Al$_{5}$PAs$_{4}$ in R3m by DFT (PBE) => orientationally averaged effective hole mass (harmonic average) 0.256 m₀, arithmetic mean of the Voigt and Reuss shear moduli 41.19 GPa, VRH Young's modulus 103.3 GPa, second-order elastic constant C$_{11}$ 132.4 GPa, second-order elastic constant C$_{12}$ 42.80 GPa